[r2SCAN+rVV10] slab model of the monoclinic Hf0.5Zr0.5O2 (111) surface (P21/c, free-standing, 8 cation layers), Hf and Zr in alternate planes, in-plane lattice relaxed, with areas as cut, bare (remark: the same calculation in HSE06 missed its lab check; the k-mesh can miss a band edge): ionization energy from the bulk VBM at the surface with the higher vacuum level = 7.32 eV, ionisation potential from the bulk valence band maximum at the lower-vacuum-level face = 7.28 eV
[PBE0-D3(BJ)//ωB97X-D3(BJ)] the gas-phase dissociative ionization e⁻ + YCl2(SH) → YCl(SH)⁺ + Cl + 2 e⁻ (remark: not checked against measurements): thermochemical threshold at 0 K = 11.63 eV
[transition-state theory on rev-vdW-DF2//r2SCAN+rVV10] H-covered Si(001)-2×1, strained by +3.0% in its plane, reaction Ge (second layer) + Si (top layer) → Ge (top layer) + Si (second layer) (direct exchange between the top two layers; the two bonded atoms swap places directly, with no adatom or vacancy to help), 2.51 nm² cell (remark: not checked against measurements): base-10 logarithm of the barrier-crossing rate constant in s⁻¹ at 400 °C = -9.4, base-10 logarithm of the barrier-crossing rate constant in s⁻¹ at 600 °C = -4.0, base-10 logarithm of the barrier-crossing rate constant in s⁻¹ at 800 °C = -0.6, base-10 logarithm of the barrier-crossing rate constant in s⁻¹ at 1000 °C = 1.8
[HSE06] cubic Y2O3 (Ia-3), N on O's site, charge +3, spin 1, about C1 symmetry, nucleus: O with 1 N at 1.26 Å and 3 Y at 2.38 to 2.65 Å, 1.26 Å from the atom with the most spin (remark: this charge is never the stable one): ¹⁷O A-tensor eigenvalue of smallest magnitude = 24.3 MHz, ¹⁷O A-tensor eigenvalue of intermediate magnitude = -45.0 MHz, oxygen-17 hyperfine interaction tensor eigenvalue farthest from zero = -50.6 MHz, core-polarization contribution to the ¹⁷O isotropic hyperfine coupling constant = 38.7 MHz
[r2SCAN ΔSCF on r2SCAN+rVV10 geometries] (2×2)-O/Ru(0001) (0.25 ML, hcp hollow), surface Ru atom (bonded to O and 9 Ru, and to Hf of the adsorbate; 1.2 Å below the adsorbate-free surface's top heavy atom; one of 2 alike) beside the adsorbed product of the step Hf(NMe2)4 → Hf(NMe2)3* + NMe2*, coverage 0.99 per nm² (remark: its lab check passed, but had no case like this; the product may have lower forms): binding energy E_b of the ruthenium 3d5/2 level with respect to the Fermi energy after calibration to one experimental line = 279.90 eV, Ru 3d5/2 binding energy shift relative to the substrate peak = -0.09 eV, initial-state term of ΔE_B(Ru 3d5/2) relative to the substrate line = -0.09 eV, final-state contribution to the Ru 3d5/2 core-level shift relative to the substrate peak = 0.00 eV
[PBEsol] Ga3Co (P4_2/mnm, No. 136), r2SCAN structure: a-axis ρ₀λ figure of merit in the constant-mean-free-path approximation = 37.0 ×10⁻¹⁶ Ω m², ρ₀λ product along c (constant mean free path approximation) = 31.0 ×10⁻¹⁶ Ω m², resistivity × mean free path (constant MFP, based on direction-averaged conductivity) = 34.7 ×10⁻¹⁶ Ω m²
[DD-PBE0 on HSE06 geometries] ZnGaInO4 (P2/m, No. 10), pair made of a Zn vacancy defect and O-site N (VZn–NO), Ga and Zn ordered in rows, charge -2, spin 1/2, on the O site with 2 Ga and 2 Zn at a mean 2.03 Å, about Cs symmetry, nucleus: In with 6 O at 2.14 to 2.23 Å, 3.1 Å from the atom with the most spin: indium-115 quadrupole coupling constant eQV_zz/h = 154 MHz, Voronoi atomic spin population ρ = 0.000 electrons
[r2SCAN+rVV10//rev-vdW-DF2] adsorbed Mo(C6H6)2 on β-phase Mo2N(001) with a mixed Mo–N termination (remark: the same calculation in rev-vdW-DF2 missed its lab check): adsorbate binding energy (negative = attractive) = -1.92 eV, formation energy (reference species: Mo(s), CH4(g), H2(g)) = 14.10 eV
[HSE06] β-Ga2O3 (C2/m), interstitial N, net spin 1 μB at charge +4 and 0 μB at charge +3 (remark: the same atoms are lower as another defect; the host also self-traps holes; such energies were too low in their lab check): vertical photoionization energy for hole emission from charge state +4 = 2.48 eV
[PBEsol] tetragonal (P42/nmc) Hf0.5Zr0.5O2 with Sc on 12.5% of the cation sites and compensating vacancies on 3.12% of the O sites, clamped to the polar phase's (111) plane at -2% biaxial strain, in its own lowest orientation, one quasi-random Hf14Zr14Sc4O62 cell (remark: not checked against measurements): direction-averaged optical permittivity = 5.29
[r2SCAN-D4//ωB97X-D3(BJ)] gas-phase dissociative electron attachment e⁻ + Li(dmae) → Li⁻ + dmae, dmae: 2-dimethylaminoethoxo (remark: not checked against measurements): thermochemical threshold at 0 K = 3.36 eV
[rev-vdW-DF2//r2SCAN+rVV10] α-cristobalite SiO2(101) with 4.9 single silanols per nm², reaction O-SiH(NMe2)2* + NH2 → O-Si(NMe2)2* + NH3 (hydrogen abstraction by a radical; following O-H* + SiH(NMe2)3 → O-SiH(NMe2)2* + HNMe2; the grafted Si is bonded to one O of the surface), 1.63 nm² cell (remark: not checked against measurements; depends by tenths of an eV on whether the radical is hydrogen-bonded; depends on whether the radical takes a hydrogen bond): E(TS) − E(adsorbed reactants) = -0.06 eV, saddle-point energy relative to the reactant asymptote = -0.45 eV, activation barrier for the reverse reaction, starting from the adsorbed products = 0.95 eV, effective activation barrier E_eff (maximum height of any state above any preceding state, desorption included) = 0.55 eV
[transition-state theory on r2SCAN+rVV10] glassy HfSiO4, one triplet O2 molecule, at one cell's bottleneck, in a ring of 3 Hf, 4 Si and 7 O atoms, centred 1.88 Å from the nearest atom of the undisturbed glass, closest contact O to O 2.37 Å (remark: not checked against measurements; a learned potential made the glass; bonds of the glass change; the search can miss sites where the gas takes an electron or reacts; the energy may include a settling of the glass; uncertain by an order of magnitude or more; a real film may be far more permeable): log_10 of the 25 °C dilute-gas permeability through that cell, expressed in mol s⁻¹ m⁻¹ Pa⁻¹ = -39.9, log_10 of the 200 °C dilute-gas permeability through that cell, expressed in mol s⁻¹ m⁻¹ Pa⁻¹ = -30.8, log_10 of the 400 °C dilute-gas permeability through that cell, expressed in mol s⁻¹ m⁻¹ Pa⁻¹ = -26.1, log_10 of the 900 °C dilute-gas permeability through that cell, expressed in mol s⁻¹ m⁻¹ Pa⁻¹ = -21.3
[rev-vdW-DF2//r2SCAN+rVV10] SOCl2 adsorbed on Si(100)-(2×1), with one OH and one H on each dimer, and every OH on the same side of the row, coverage 0.85 per nm², intact (remark: not checked against measurements; at best metastable, as a reacted form is lower in r2SCAN+rVV10): electronic adsorption energy ΔE_ads, exothermic negative = -0.49 eV
[r2SCAN] Mo (Im-3m, No. 229), under a constant hydrostatic pressure of 8 GPa, in shear on (112) along [-1-11], other stresses relaxed, stress and strain counted from the hydrostatic state: length of the most stretched Mo–Mo bond at 17.5% shear strain = 3.385 angstrom, length of the most stretched Mo–Mo bond at 19.2% shear strain = 3.415 angstrom, length of the most stretched Mo–Mo bond at 21% shear strain = 3.444 angstrom
[PBEsol] In-doped rocksalt Al0.75Sc0.25N with 8.33% of the cation sites substituted, stress-free, one quasi-random Al32Sc12In4N48 cell (remark: the same calculation in r2SCAN+rVV10 missed its lab check): total energy relative to the wurtzite structure = 140.6 meV per formula unit